r²SCAN+SOC run on MgSc4AgZn2 (space group R-3m), (11-20) surface, 11.9 Å film finished: density of states N(E) averaged over approximately E_F ± 0.2 eV = 0.933 states/eV per atom
HSE06 run on (1 1 0) MoCr4 surface (space group I4/m), 9.1 Å thick layer finished: electron work function = 3.84 eV
PET-OMat-S (machine-learned potential) run on (1 1 0) BaCaZnAs2 surface (space group Cmc21), 8.4 Å thick layer finished: surface energy γ = 0.69 J/m²
AM05 run on YAgAl (space group P3m1), copper substitutional on silver, substitution level 1/18 finished: density of states N(E) averaged over approximately E_F ± 0.4 eV = 0.637 states/eV per atom
r2SCAN run on (1 1 0) Ta2MoMn surface (space group P4/mmm), 6.6 Å thick layer finished: electron work function = 4.71 eV
r2SCAN run on Hf2Ni4ZnGa, (10-10) film, about 10 Å thick, with Co for the outermost Ni (remark: doubtful) finished: density of states N(E) averaged over approximately E_F ± 0.2 eV = 0.585 states/eV per atom
PBEsol run on BaAg2VSe3S (space group P1) finished: mean nearest-neighbour (NN) distance of selenium for a coordination number of 3 = 2.580 Å
PBEsol run on D019 Fe3Ga (space group P63/mmc) finished: unit-cell edge length a = 5.093 Å, length of lattice vector c = 4.110 Å, calculated density = 8.533 g/cm^3, mean NN distance = 2.469 Å, minimum interatomic distance = 2.443 Å
r2SCAN run on RuRhZnSn (space group F-43m) finished: unit-cell edge length a = 6.196 Å
r2SCAN run on Cd5ZnSe4Te2 (space group Cm), neutral vacancy on the cadmium sublattice (site 4 of 5), 36 atoms/cell finished: average outward displacement of the defect's nearest neighbors = -0.140 Å, maximum atomic displacement in the host lattice = 0.178 Å
r²SCAN+rVV10 run on GeO (space group Pmn21), sheet, number of layers: 2 finished: ionisation energy = 5.46 eV
MS0 run on ZrCoGe (space group P4/nmm) finished: calculated band gap E_g = 0.00 eV
r2SCAN run on TaAu5 (space group Amm2) finished: unit-cell edge length a = 4.819 Å, b-axis lattice constant = 2.844 Å, length of lattice vector c = 15.29 Å
r2SCAN run on Pd2Au7 (space group P-31m), nickel substitutional on gold (next to 6 Au and 6 Pd), substitution level 1/21 finished: substitution energy = 0.74 eV
PBEsol run on ordered PbS0.4Se0.6 (space group C2/m), neutral lead-on-sulfur antisite, relative to the pure elements, supercell of 30 atoms finished: formation energy = 3.06 eV
r²SCAN+rVV10 run on alpha-As2Te3 (space group C2/m), silver substitutional on tellurium (site 3 of 3), substitution level 1/18 finished: unit-cell edge length a = 14.20 Å, b-axis lattice constant = 4.041 Å, length of lattice vector c = 10.05 Å, average distance from the dopant site to its 3 nearest neighbors = 2.864 Å, ΔV_atom/V_atom = -2.391 %
N12 run on (1 1 0) B2 YbIr surface, 11.6 Å thick layer finished: surface energy γ = 1.38 J/m²
r2SCAN run on Hf2ZnC (space group P63/mmc), phosphorus substitutional on carbon, substitution level 1/8 finished: unit-cell edge length a = 3.296 Å, length of lattice vector c = 14.19 Å, average distance from the dopant site to its 6 nearest neighbors = 2.430 Å, ΔV_atom/V_atom = 2.240 %
BEEF-vdW run on WMo2CrN4 (space group P-6m2), neutral vacancy on the molybdenum sublattice, 32 atoms/cell finished: density of states N(E) averaged over approximately E_F ± 0.4 eV = 0.538 states/eV per atom
rMS-RPBEl run on ZrTi3Pt4Si4 (space group Pm) finished: density of states N(E) averaged over approximately E_F ± 0.4 eV = 0.375 states/eV per atom
r2SCAN run on RuOs2P12 (space group P-1) finished: median optical transition energy E_med = 4.512 eV, OsP4–RuP4 mixing energy (P-1 endmembers as reference) = 1.352 meV/atom
r2SCAN run on Ti3AlN2 (space group P63/mmc), neutral Al vacancy, 48-atom cell finished: density of states N(E) averaged over approximately E_F ± 0.4 eV = 0.535 states/eV per atom
HSE06+D3(BJ) run on ordered WSe1.5Te0.5 (space group Pm), sheet, 1 layer thick (remark: doubtful: it includes the strain energy of another functional's geometry) finished: formation energy per atom = -0.25 eV atom⁻¹
HSE06 run on (11-20) TiNb3CN3 surface (space group R3m), 6.2 Å thick layer finished: electron work function = 3.45 eV
r²SCAN+SOC run on Ta2WGe6 (space group C222) finished: density of states N(E) averaged over approximately E_F ± 0.2 eV = 0.266 states/eV per atom
AM05 run on chalcopyrite CdGeP2 (space group I-42d), selenium substitutional on phosphorus, substitution level 1/16 finished: calculated largest gap near E_F = 0.589 eV, calculated energy separation between the highest filled and lowest empty states = 0.000 eV; vs observed: CdGeP2 (chalcopyrite, I-42d): band gap = 1.72 eV (300 K, direct, undoped)
rev-vdW-DF2 run on SnGe4Si (space group P1), arsenic substitutional on tin (next to 2 Ge and 2 Si), substitution level 1/4 finished: density of states N(E) averaged over approximately E_F ± 0.4 eV = 0.159 states/eV per atom
HSE06 run on Cd8TeSe4S3 (space group Cm) finished: directional harmonic mean hole mass ⟨1/m_h*⟩⁻¹ = 0.358 mₑ, Cd2SeS–Cd2TeSe mixing energy (Pmc21 endmembers as reference) = 11.37 meV/atom
sX-LDA run on Cs2SnHg2Te4 (space group C2/m) finished: calculated minimum direct energy gap = 1.167 eV
HSE06 run on CsRbMg2Sb2 (space group P4mm) finished: calculated largest gap near E_F = 1.488 eV, calculated energy separation between the highest filled and lowest empty states = 1.488 eV
PBEsol run on MgLa2HfO6 (space group R-3) finished: CBM effective mass = 2.40 mₑ
HSE06 run on Pd4Au3, (001) film, ~10 Å thick ({110} of the parent cubic lattice) finished: electron work function = 4.88 eV